Computed values

(110) Br6CrCs2K surface [Fm-3m], 7.9 Å slab
functional: DFT (PBEsol)
largest atomic spin magnetic moment: 2.834 Bohr magnetons

Hf4N7Zr3 [C2/m], V_N^0 center (site 2 of 4), 42-atom simulation cell
functional: DFT (r2SCAN)
average outward displacement of the defect's nearest neighbors: 0.038 angstrom
displacement d_max of the most displaced host atom: 0.058 angstrom

C5Ti8 [R-3m], Rh_Ti center (3-fold site), 1 of 16 replaced
functional: DFT (PBEsol)
density of states within about 0.4 eV of the Fermi energy: 0.515 states/eV per atom

(110) C2OSc8 surface [C2/m], 11.2 Å slab
functional: HSEsol
remark: doubtful: it includes the strain energy of another functional's geometry
E_surf: 1.51 J/m²